Computed values

A Zn atom (bonded to 4 O; 3.31 Å from the defect) at an O vacancy (charge 0; the missing O was bonded to 1 In and 3 Zn; nearest metals In at 1.9 Å, Zn at 2.0 Å, Zn at 2.5 Å, Zn at 2.6 Å and Zn at 3.3 Å) in amorphous In-Zn oxide (In:Zn = 1:2) was studied in r2SCAN meta-GGA (remark: not checked against measurements; a learned potential made the glass; the structure isn't a minimum in HSE06; includes a lasting rearrangement of the glass; with the core hole its sign may differ), where its initial-state Zn 1s binding-energy shift (relative to its element's mean in the defect-free film) equals 0.11 eV and its initial-state Zn 1s binding-energy shift (relative to the same atom without the defect) equals 0.02 eV.
Within r2SCAN+rVV10 on rev-vdW-DF2 geometries, an ordered monolayer of the carboxylic acid C13H26O2 (R-COOH → RCOO* + ½ H2, R = dodecyl) on clean Mo(110) (remark: not checked against measurements; a small difference, which magnifies errors; at one density or more, a carboxylate has bent over, and binds through its carbon too) is found to have a reaction energy per added molecule (on going from 3.58 to 4.09 per nm², negative if favourable) of -2.7 eV and a reaction energy per added molecule (on going from 4.09 to 4.77 per nm², negative if favourable) of -3.5 eV.
Within PBEsol on HSE06 geometries, Fe<sub>i</sub> in 4H-SiC (4H polytype, charge +1, spin 3/2, about C3v symmetry, nucleus: Si with 4 C at 1.86 to 1.94 Å and 1 Fe at 2.48 Å, 2.48 Å from the atom with the most spin, mean of 3 alike) is found to have a net spin on the atom (in its Voronoi cell) of 0.007 electrons.
Within HSE06 hybrid DFT, Ca<sub>5</sub>Pd<sub>6</sub>Ge<sub>6</sub> (#229) (crystal structure from r2SCAN) is found to have a mean Fermi velocity of 7.75 ×10⁵ m/s.
The initial uptake of SiH2I2 after the inhibitor butanethiol (100 Pa; a layer with a one-molecule gap in each cell wherever it stays) on clean TiN(100) vs. amorphous Si<sub>3</sub>N<sub>4</sub> (4.3 NH<sub>2</sub>/nm², 4.3 NH/nm²) (precursor pressure of 10 Pa) was studied in transition-state theory on r2SCAN+rVV10 (no better than guessing on published processes) (remark: this method missed its lab check on sticking probabilities; first steps on ideal surfaces, not a film's selectivity; one patch of a glass that a learned potential made; the limits are for a further step that takes 1 s or no time; the slab has a lower form; this approach missed its lab check on selectivity; uptake on TiN(100) is rough), where its lower limit of log10 of the uptake rate on TiN(100) over that on Si3N4 (250 °C) equals -10.3, its lower limit of log10 of the uptake rate on TiN(100) over that on Si3N4 (400 °C) equals -10.5, its lower limit of log10 of the uptake rate on TiN(100) over that on Si3N4 (550 °C) equals -10.5, its upper limit of log10 of the uptake rate on TiN(100) over that on Si3N4 (250 °C) equals -4.8, its upper limit of log10 of the uptake rate on TiN(100) over that on Si3N4 (400 °C) equals -3.5 and its upper limit of log10 of the uptake rate on TiN(100) over that on Si3N4 (550 °C) equals -2.6.
Within r2SCAN with HSE06 band edges, W<sub>Cd</sub> in zinc blende CdS (#216) (remark: spin-orbit coupling matters here, and is left out; less sure for a partly filled d or f shell) is found to have a transition level above valence band (+2/+1) of 1.82 eV and a transition level below conduction band (+2/+1) of 0.29 eV.
B<sub>Al</sub> in wurtzite AlN (defect conc. 1E20/cm³, charge 0) was studied in PBEsol (partly with r2SCAN force constants) + T-matrix and Boltzmann transport (remark: the same calculation in r2SCAN missed its lab check), where its lattice thermal conductivity at 300 K (perpendicular to c) equals 240 W/(m K) and its lattice thermal conductivity at 300 K (along c) equals 220 W/(m K).
Within harmonic transition-state theory on optB88-vdW//rev-vdW-DF2, the decomposition of chemisorbed or physisorbed AlBrCl<sub>2</sub> to surface-bound AlBrCl and Cl on Al/Sc-terminated Al<sub>3</sub>Sc(111) (remark: the same calculation in rev-vdW-DF2 missed its lab check on barriers) is found to have a log10 of the forward rate constant in s⁻¹ (200 °C) of 10.5, a log10 of the forward rate constant in s⁻¹ (300 °C) of 10.9, a log10 of the forward rate constant in s⁻¹ (400 °C) of 11.1, a log10 of the backward rate constant in s⁻¹ (300 °C, per site at unit coverages) of 9.8 and a log10 of the reaction probability per collision from the gas (300 °C) of 0.0.
Within scalar-relativistic MP2, an isolated neutral H–Nb atom pair (head-on approach along the lowest potential curve found, at the stated c.m. energy) (remark: not checked against measurements) is found to have a distance of closest approach (at 1000 eV) of 0.1829 Å and a distance of closest approach (at 3000 eV) of 0.0973 Å.
A C atom (in C2H4O; bonded to 3 H and C) of reacted MeCHO (turned into C3H7O (with CH3 from the slab, on Si)) on TMS-functionalized α-cristobalite SiO<sub>2</sub>(101) with 2.4 O-TMS and 2.4 OH per nm² (adsorbate coverage of 0.61 per nm²) was studied in r2SCAN ΔSCF on r2SCAN+rVV10 geometries (remark: not checked against measurements; one of several forms of this termination; other products may be lower), where its core-level C 1s binding-energy shift (relative to C bonded to 3 H and C in gaseous MeCHO) equals -1.54 eV, its initial-state part of the C 1s shift (relative to C bonded to 3 H and C in gaseous MeCHO) equals -0.51 eV and its final-state (screening) part of the C 1s shift (relative to C bonded to 3 H and C in gaseous MeCHO) equals -1.03 eV.
Within optB88-vdW//rev-vdW-DF2, the reaction Mo((CH3)3CN)(NH3)* → Mo((CH3)3CN)(NH2)* + H* on Mo/N-terminated β-Mo2N(001) (remark: the same calculation in rev-vdW-DF2 missed its lab check; the program warned about an electronic state) is found to have an activation barrier from the adsorbed reactant of 0.33 eV.
Fe<sub>Si</sub> in Si<sub>2</sub>N<sub>2</sub>O (#36) (ground-state configuration in each charge state) was studied in HSE06 hybrid DFT (remark: not checked against measurements), where its transition level above valence band (0/-1) equals 1.09 eV, its pressure coefficient of the transition level's height above the valence band (0/-1) equals 41 meV/GPa and its pressure coefficient of the transition level's depth below the conduction band (0/-1) equals 17 meV/GPa.
Within r2SCAN meta-GGA, an O atom (bonded to 1 In, 2 Ga and 1 Zn; 3.22 Å from the defect) at an O vacancy (charge +2; the missing O was bonded to 2 In and 1 Ga; nearest metals Ga at 2.0 Å, Ga at 2.4 Å, In at 2.4 Å, In at 3.0 Å and Ga at 3.0 Å) in a-In–Ga–Zn–O with cation ratio In:Ga:Zn = 1:3:2 (remark: not checked against measurements; a learned potential made the glass; includes a lasting rearrangement of the glass; without the cell's charged background, about 0.2 eV higher per unit of positive charge; with the core hole its sign may differ) is found to have an initial-state O 1s binding-energy shift (relative to its element's mean in the defect-free film) of 1.08 eV and an initial-state O 1s binding-energy shift (relative to the same atom without the defect) of 0.11 eV.
the reaction Me-amd* → CH3NC(CH3)NCH2* + H* on Ru(10-11) (Me-amd: N,N'-dimethylacetamidinate) was studied in optB88-vdW//rev-vdW-DF2 (remark: not checked against measurements), where its reaction energy (each species adsorbed separately) equals -0.25 eV.
polar orthorhombic (Pca21) HfO2 with Ta on 3.12% of the cation sites and N on 1.56% of the anion sites (stress-free, one quasi-random Hf31TaO63N cell, lowest unconstrained path found for polarization reversal in 32 formula units) was studied in DFT (PBEsol) (remark: not checked against measurements), where its switching barrier equals 58.4 meV per formula unit.
Within r2SCAN+rVV10, an unsupported 8-cation-layer (011) slab cleaved from ferroelectric o-HfO<sub>2</sub> (Pca21) (polar direction c, 3 O → 2 N exchanges at a density of 1 per 37 Å² on each side) (remark: not checked against measurements) is found to have a mean bond length of N bound to 4 cations (inside the film) of 2.13 Å and a mean Bader charge of N bound to 4 cations (inside the film) of -1.69 e.
Within scalar-relativistic r2SCAN, an isolated neutral Ne–Ta atom pair (lowest-energy state found, classical scattering from the repulsive branch, Ta incident on Ne at rest, as a function of laboratory energy) (remark: not checked against measurements) is found to have a nuclear stopping cross section (at 997 eV) of 588 eV Å², a nuclear stopping cross section (at 2990 eV) of 1050 eV Å², a nuclear stopping cross section (at 9967 eV) of 1840 eV Å² and a nuclear stopping cross section (at 29900 eV) of 2750 eV Å².
Within r2SCAN+rVV10, wurtzite AlN co-doped with Mg (16.7% of cation sites) and Hf (16.7% of cation sites) ((0001) film, biaxial strain ε = +3%, one Al<sub>32</sub>Mg<sub>8</sub>Hf<sub>8</sub>N<sub>48</sub> quasirandom cell, no domain walls) is found to have a clamped-ion piezoelectric constant e33 of -0.23 C/m², an internal-strain part of the piezoelectric constant e33 of 3.74 C/m² and a clamped-ion elastic constant C33 of 353 GPa.
A Zn atom (neighbours O at 1.89, 1.90 and 1.92 Å; nearest metal Zn at 2.89 Å; 2.37 Å from the defect) at interstitial H (charge 0; as H on metal; nearest metals Zn at 1.8 Å, Zn at 2.4 Å, Ga at 2.4 Å, In at 2.5 Å and In at 2.9 Å) in amorphous InGaZnO4 was studied in HSE06 on r2SCAN geometries (remark: a learned potential made the glass; this form is never the stable one in HSE06), where its net s spin on the atom (in its PAW sphere) equals -0.004 electrons, its net p spin on the atom (in its PAW sphere) equals -0.003 electrons and its net d spin on the atom (in its PAW sphere) equals 0.006 electrons.
gaseous SiEtF⁻ (doublet, anion of: ethylfluorosilicon) was studied in ωB97X-D3(BJ), where its Si-C distance (center to ligand) equals 1.950 Å, its Si-F distance equals 1.706 Å and its C-Si-F angle equals 96 degrees.
Within transition-state theory on r2SCAN+rVV10, HfCl4 adsorbed on a full inhibitor layer of C6H6 (bound by C6H6 → C6H5* + ½ H2; 2.7 per nm²), less one molecule per cell, on clean W(110) (1.48 nm² supercell, gas pressure 10 Pa) (remark: not checked against measurements; with estimated vibrations) is found to have a log10 of the equilibrium fractional coverage by the intact molecule, ignoring reactions (250 °C) of 0.0.
Within ωB97X-D3(BJ), gaseous In(AsH3)⁺ (singlet, cation of: (arsine)indium) is found to have a Hirshfeld charge on the In atom of 0.69 e and a Hirshfeld charge on the arsine ligand of 0.31 e.
An isolated 2.26 nm thick (110) slab of CuAl<sub>2</sub> (#140) (21 atomic planes thick, aluminum outermost on each side, initially 1.35 Å from the aluminum plane beneath, conduction along [1-1-1] at 300 K) was studied in r2SCAN meta-GGA (remark: not checked against measurements), where its ballistic conductance per width equals 22.5 G₀/nm, its ballistic conductance per cross-sectional area equals 0.770 ×10¹⁵ S/m², its ratio to the bulk's ballistic conductance per area equals 0.806 and its ratio to the bulk's conductivity (at the same constant relaxation time) equals 0.630.
Cd on Zn's site in wurtzite ZnO (P63mc) (neutral, averaged over directions) was studied in HSE06 (partly with r2SCAN force constants) + T-matrix and Boltzmann transport (remark: the same calculation in r2SCAN missed its lab check), where its threshold defect concentration (lowering the lattice thermal conductivity at 300 K by 10%) equals 1.8e+19 cm⁻³ and its threshold defect concentration (lowering the lattice thermal conductivity at 300 K by 50%) equals 4.2e+20 cm⁻³.
The As<sub>N</sub>–V<sub>Ga</sub> center in wurtzite GaN (M<sub>tot</sub> = 0 μ_B at q = -1, M<sub>tot</sub> = 1 μ_B at q = -2) was studied in r2SCAN meta-GGA (remark: the same atoms are lower as another defect; one charge is never the lowest (negative U); such energies were too low in their lab check), where its vertical photoionization energy (electron release from charge -2) equals 0.86 eV and its vertical emission energy if radiative (hole capture at charge -2) equals 1.50 eV.
the scission of the Si-N bond of Si(NHSiH<sub>3</sub>)(NH<sub>2</sub>)<sub>2</sub>-NHSiH<sub>3</sub> (a Si3N4 model cluster) by HF<sub>2</sub>⁻ in aqueous solution (3 additional explicit water molecules, 1 M etchant, associative mechanism) was studied in LC-ωPBE-D3(BJ)/SMD//B3LYP-D4 (remark: this method missed its lab check; in ωB97M-V/SMD it lies below a neighboring minimum, so is no barrier from that side), where its Gibbs energy of the third transition state relative to the separated reactants (H transfer, 25 °C) equals 39.2 kJ/mol.
Within r2SCAN meta-GGA, Au (#225) (tensile loading in the [111] direction, uniaxial stress state) is found to have a distance between the Au-Au neighbours that the load stretches most (at 0% tensile strain) of 2.917 Å, a distance between the Au-Au neighbours that the load stretches most (at 1% tensile strain) of 2.932 Å, a distance between the Au-Au neighbours that the load stretches most (at 2.5% tensile strain) of 2.956 Å and a distance between the Au-Au neighbours that the load stretches most (at 5% tensile strain) of 2.998 Å.
Within DFT-LDA, rutile-phase TiO<sub>2</sub> containing 2 Al in place of Ti and 1 vacant O site per 8 formula units (lowest arrangement found, (110) film strained 50% of the way to the lattice of SnO2, space group Cm) (remark: not checked against measurements) is found to have a strain energy relative to the stress-free cell of 103.4 meV per formula unit, a mean in-plane stress (positive if tensile) of 13.4 GPa, a strain imposed on the film's plane through the basal lattice constant (positive if tensile) of 2.45 % and a strain imposed on the film's plane through lattice constant c (positive if tensile) of 4.52 %.
ZnEt2 adsorbed on hydroxylated bixbyite In2O3(111), with 3.4 bridging OH per nm² (molecular adsorption, coverage 0.56 nm⁻²) was studied in HSE06-D3//r2SCAN+rVV10 (remark: not checked against measurements; at best metastable, as a reacted form is lower in r2SCAN+rVV10; a bond of the surface opens), where its adsorption energy (negative if bound) equals -1.22 eV.
Within PBEsol (partly with r2SCAN force constants) + T-matrix, Ga<sub>In</sub> in wurtzite InN (#186) (charge-neutral) (remark: not checked against measurements; the host's gap nearly or wholly closes in this functional) is found to have a resonant phonon-scattering frequency of 4.7 THz.
Within HSE06 on r2SCAN geometries, Co<sub>i</sub> in Ti<sub>2</sub>AlC (#194) is found to have a magnetic moment of Co of 1.62 μB.
Within r2SCAN + Boltzmann transport with a constant mean free path, CuPtAsS<sub>2</sub> (#36) (at the r2SCAN equilibrium geometry, lattice constants ordered a < c < b) (remark: this method missed its lab check; its Fermi surface is small, so slight doping could change this greatly; it has a gap, or nearly one, in some functional, so may be no metal) is found to have an ordinary weak-field Hall coefficient at 295 K (negative if electron-like) (field along a) of -483 ×10⁻¹⁰ m³/C, an ordinary weak-field Hall coefficient at 295 K (negative if electron-like) (field along b) of -212 ×10⁻¹⁰ m³/C, an ordinary weak-field Hall coefficient at 295 K (negative if electron-like) (field along c) of -119 ×10⁻¹⁰ m³/C and an ordinary weak-field Hall coefficient at 295 K (negative if electron-like) (averaged over directions) of -271 ×10⁻¹⁰ m³/C.